DFT results

Within r2SCAN+rVV10, a free-standing (101) film of 8 cation layers cut from polar orthorhombic (Pca21) ZrO2 (polar axis c, 1×2 cell, with 3 × (OH⁻ added on the positive face and H⁺ added on the negative face) per 74 Å² cell) (remark: not checked against measurements) is found to have a change from the bulk in the spacing between cation layers 1 and 2 (counted from the polarization's positive face) of -4.7 %, a change from the bulk in the spacing between cation layers 2 and 3 (counted from the polarization's positive face) of -2.9 %, a change from the bulk in the spacing between cation layers 3 and 4 (counted from the polarization's positive face) of -1.3 %, a change from the bulk in the spacing between cation layers 4 and 5 (counted from the polarization's positive face) of 0.5 %, a change from the bulk in the spacing between cation layers 5 and 6 (counted from the polarization's positive face) of -2.3 % and a change from the bulk in the spacing between cation layers 6 and 7 (counted from the polarization's positive face) of 3.5 %.